Calculated properties

compound  symmetry  case  method  remark  result
Fe8SbAs3  I4mm, No. 107  -  SevenNet-l3i5 (machine-learned potential)  doubtful: it relaxed to a cell whose proportions differ from the given one's by over 8%  highest zone-center phonon frequency of the computed cell 254.6 cm^-1; E_mix (ref. Fe2As and Fe2Sb, both P4/nmm) 4.650 meV per atom
Cd2ZnSeTe2  I-4m2, No. 119  [001], [100] shear strain component = +1.2%  DFT (r2SCAN)  -  total energy per atom referenced to zero strain 0.332 meV per atom; shear stress σ_s 0.287 GPa
CdZn3Ge2O8  R-3m, No. 166  -  DFT (r2SCAN)  -  hole effective mass m_h* harmonically averaged over directions 1.300 mₑ
CsLiTeBr6  P312  -  HSE12  -  calculated band gap 3.56 eV
AlB2-type BaGa2  -  -  hybrid DFT (HSE06)  -  electronic density of states near the Fermi level (within about 0.4 eV) 0.457 states/eV per atom
LaCd2  Fd-3m, No. 227  -  optB88-vdW  -  electronic density of states near the Fermi level (within about 0.2 eV) 0.672 states/eV per atom
Zr3CoNi2Si3  P-62m, No. 189  -  hybrid DFT (HSE06)  -  E_form -0.78 eV per atom
Hg3S2Se  P-4m2  -  PET-OMat-S (machine-learned potential)  -  frequency of the lowest Γ-point optical mode (negative values denote imaginary frequencies) 20.32 cm^-1
CsScS2  P63/mmc, No. 194  -1.5% [1-100] uniaxial strain  DFT (r2SCAN)  -  frequency of the lowest Γ-point optical mode (negative values denote imaginary frequencies) 48.62 cm^-1
CdSnTeO6  P312, No. 149  -  DFT (r2SCAN)  -  frequency of the lowest Γ-point optical mode (negative values denote imaginary frequencies) 112.0 cm^-1
CdHgZnS3  Cm, No. 8  -  DFT (r2SCAN)  -  electron effective mass 0.12 mₑ
K2BeGeCl6  R3, No. 146  -  DFT-PBEsol  -  elastic modulus C13 5.70 GPa; elastic modulus C33 6.76 GPa; elastic modulus C44 3.84 GPa; ν_VRH 0.320; speed of sound (longitudinal, polycrystalline) 2.392 km/s; polycrystalline shear wave velocity 1.230 km/s
Zr2TiS3H3I3  Cm  -  HSE06+D3(BJ)  -  calculated band gap 1.85 eV
As3AlN4  R3m  -  DFT (r2SCAN)  without LO-TO splitting  ω_max(Γ) 972 cm^-1
PbZn4SSe4  R3m, No. 160  constrained to the CdZn4SSe4 lattice  DFT (r2SCAN)  -  frequency of the lowest Γ-point optical mode (negative values denote imaginary frequencies) -30.33 cm^-1
Sc4Bi3SbSe4  I4mm, No. 107  -  PET-OMat-S (machine-learned potential)  -  cell volume per atom 25.5 Å³ per atom